With DFT-r2SCAN, we obtain for CaMnRhSi2 in No. 119 a volume of 16.6 Å³/atom.

With r²SCAN+U, we obtain for MgNiFe4O8 in No. 12 a volume of 10.5 Å³/atom.

With r²SCAN+rVV10, we obtain for K3PmHo2S6 in No. 12 a volume of 25.8 Å³/atom.

Calculations on Mg8InSn4 in No. 221 with DFT-r2SCAN yield a volume of 25.3 Å³/atom.

With DFT-r2SCAN, we obtain for CaTi2S4 in No. 12 a volume of 20.5 Å³/atom.

Calculations on La3TaPd12 in P4/mmm with DFT-r2SCAN yield a volume of 17.7 Å³/atom.

Calculations on AgTcF5 in No. 15 with DFT-r2SCAN yield a volume of 15.6 Å³/atom.

With r²SCAN+U, we obtain for Rb4PuO5 in I4/m a volume of 23.4 Å³/atom.